{"compound": "LiLaRhSi2", "space_group": "F222", "method": "r²SCAN", "lattice parameter a [Å]": 6.008, "lattice constant b [Å]": 6.004, "lattice parameter c [Å]": 9.900, "density [g/cm³]": 5.671, "average distance from each atom to its closest neighbor [Å]": 2.609, "average distance d_avg from Li to the 4 nearest atoms [Å]": 2.468}
{"compound": "FeAl2", "space_group": "Fd-3m", "system": "neutral Al-on-Fe antisite, 24-atom cell", "method": "GGA-PBEsol", "mean density of states in a window of roughly ±0.4 eV centred on E_F [states/eV per atom]": 0.652}
{"compound": "Ba1 La1 Te2", "space_group": "P4/mmm, tetragonal", "system": "point defect S(Te) (next to 4 Ba and 2 La), 1 in 16", "method": "HSE12", "mean density of states in a window of roughly ±0.4 eV centred on E_F [states/eV per atom]": 0.345}
{"compound": "tricopper silicide (Cu3Si)", "space_group": "P63/mmc, hexagonal", "system": "(0001)-oriented surface, 10.2 Å film", "method": "BEEF-vdW", "mean density of states in a window of roughly ±0.2 eV centred on E_F [states/eV per atom]": 0.373}
{"compound": "Au3 Rh2 Y3(10-10) slab", "space_group": "P-62m, hexagonal", "system": "6.2 Å film", "method": "r²SCAN", "surface energy γ [J m-2]": 1.58}
{"compound": "chalcopyrite-type zinc tin diphosphide", "system": "point defect Y(Sn), 1 in 8", "experimental value": "ZnSnP2 (chalcopyrite, I-42d): band gap = 1.45 eV (300 K, direct, undoped)", "method": "HSE", "calculated largest gap near E_F [eV]": 1.754, "calculated energy gap between occupied and unoccupied states [eV]": 0.000}
{"compound": "silver bichromate (Ag2Cr2O7)", "space_group": "C2/m, monoclinic", "system": "point defect Pb(Ag), 1 in 6", "method": "GGA-PBEsol", "net magnetic moment of the simulation cell (spin only) [μB]": 1, "highest spin magnetic moment among all atomic sites [μB]": 0.183}
{"compound": "Al1 Na2 Sc1 Te4", "space_group": "P2/m, monoclinic", "method": "HSE", "CBM effective mass [m_0]": 0.32}
{"compound": "Mn3CoFe6Ni6", "space_group": "I4mm", "method": "MEAM (force field)", "isotropic shear modulus μ (Hill approximation) [GPa]": 60.13, "VRH-averaged elastic modulus E [GPa]": 161.8, "ω_max(Γ) of the simulation cell [cm^-1]": 289.7, "excess enthalpy over a mechanical mixture of P4mm Mn2Fe3Ni3 and P4mm Co2Fe3Ni3 [meV/atom]": -14.67, "Poisson's ratio (Hill)": 0.345, "longitudinal sound speed in the polycrystalline material [km s⁻¹]": 5.581}
{"compound": "Fe1 Ni1 Se4", "space_group": "C2/m, monoclinic", "method": "PBEsol+SOC", "magnetization M [μB per atom]": 0.22}
{"compound": "24R-SiC", "space_group": "R3m", "system": "Pd substituting for Si (site 6 of 8), 3.12% Pd", "method": "HSE12", "remark": "doubtful: the step to a band edge, which was taken from another method's bands, may not hold here", "calculated energy gap between occupied and unoccupied states [eV]": 0.409}
{"compound": "Nb1 Rh1", "space_group": "P4/mmm, tetragonal", "method": "HSE", "mean density of states in a window of roughly ±0.4 eV centred on E_F [states/eV per atom]": 0.690}